Calculated properties

Crystal	Space group	System	Functional	Remark	Result
HfSi2	-	(0001) film, about 11 Å thick	HSE06	-	calculated VBM–CBM gap 0.00 eV
hexagonal InAuZr	No. 194	-	r2SCAN	-	mean atomic volume 20.4 Å³/atom
rhombohedral Fe6ScGe4	No. 166	-	r2SCAN+rVV10	not the ground state	net magnetization 1.43 μB/atom
tetragonal VAuAg2S4	No. 121	neutral Au vacancy, 32-atom cell, from the pure elements	MS0	doubtful: it includes the strain energy of another functional's geometry	formation energy -0.17 eV